DFT-HSE06 predicts that the (001) surface of GdTa3O9 (C2/m) (ending in Gd over 2 O, from the bulk band edges) has an electron affinity of 2.64 eV. r2SCAN+U predicts that the (010) facet of monoclinic Mo8O23 (P2/c, monoclinic) (half a layer of O termination above 4 Mo, from the bulk band edges) has an electron affinity of 5.61 eV. DFT-r2SCAN predicts that the (100) facet of PbGaO(BO3) (Pnma, orthorhombic) (O (out of 3 O) termination above B, 2 O (out of 3 O) and O, from the bulk band edges) has an electron affinity of 3.57 eV. DFT-HSE06 gives the (100) facet of B3 AlSb (half a layer of Al termination above Sb, from the bulk band edges) an electron affinity of 3.48 eV. As measured, AlSb (zincblende, F-43m) has an electron affinity of 3.6 eV (300 K). DFT-r2SCAN gives the (011) facet of Rb3AsO4 (Pnma, orthorhombic) (Rb termination above RbO, from the bulk band edges) an electron affinity of 0.34 eV. DFT-r2SCAN gives the (22-1) facet of YAg(CO3)2 (C2/c, monoclinic) (O termination above O and 2 O, from the bulk band edges) an electron affinity of 3.07 eV. DFT-HSE06 gives the (100) facet of Tm(NO3)3 (P2_1/c, monoclinic) (O termination above O and N, from the bulk band edges) (remark: 4f levels left out) an electron affinity of 4.25 eV. DFT-HSE06 predicts that the (101) facet of PrZnSbO (P4/nmm, tetragonal) (Pr termination above ZnO, from the bulk band edges) (remark: 4f levels left out) has an electron affinity of 2.24 eV. r2SCAN+U predicts that the (021) surface of Ba3MnSb2O9 (C2/c) (ending in BaO over half a plane of Mn and Ba2O6, from the bulk band edges) has an electron affinity of 1.11 eV. DFT-HSE06 gives the (101) facet of Sr2CuGaO3S (P4/nmm, tetragonal) (O termination above Ga, from the bulk band edges) an electron affinity of 2.42 eV. DFT-r2SCAN gives the (100) facet of cubic SnWO4 (O termination above O, from the bulk band edges) an electron affinity of 3.46 eV. DFT-HSE06 gives the (010) facet of Cs3HgBr5 (Pnma, orthorhombic) (Cs termination above Br, from the bulk band edges) an electron affinity of 1.78 eV. DFT-HSE06 gives the (10-1) facet of MgCdTe2 (Pm, monoclinic) (half a layer of Cd termination above Te, from the bulk band edges) an electron affinity of 3.32 eV. DFT-r2SCAN predicts that the (011) facet of SrCa3Sn2 (Pmc2_1, orthorhombic) (CaSn termination above Sr, from the bulk band edges) has an electron affinity of 2.69 eV. DFT-HSE06 predicts that the (001) facet of BaCa(O2)2 (P-1, triclinic) (half a layer of O termination above CaO2, from the bulk band edges) has an electron affinity of 0.71 eV. DFT-HSE06 predicts that the (11-23) surface of TbFe3(BO3)4 (R32) (ending in O (out of BO) over half a plane of B, Tb, O (out of 3 O), O, O, half a plane of Fe, BO, 2 O, half a plane of O and Fe, from the bulk band edges) (remark: 4f levels left out) has an electron affinity of 4.11 eV.